DFT results

Crystal & Space group & Method & Remark & Energy of mixing ΔE$_{mix}$ (reference states: Ni$_{6}$CuIn$_{5}$ and Ni$_{6}$CuAu$_{5}$, both in space group Pmm2) [meV atom⁻¹] \\
\hline
Ni6CuIn3Au2 & Pmm2 & r2SCAN meta-GGA & doubtful: it includes the strain energy of another functional's geometry & 4.985 \\
Ni$_{6}$CuIn$_{2}$Au$_{3}$ & Pmm2, No. 25 & DFT-LDA & doubtful: it includes the strain energy of another functional's geometry & -36.62 \\